{"formula": "O6 Pb1 Ti2", "sg": "No. 162", "xc": "r2SCAN", "net spin moment [μ_B/atom]": 0.00}
{"formula": "Al1 Ba1 Ge5 N7 O2", "sg": "No. 1", "xc": "r2SCAN", "computed VBM–CBM gap [eV]": 3.12}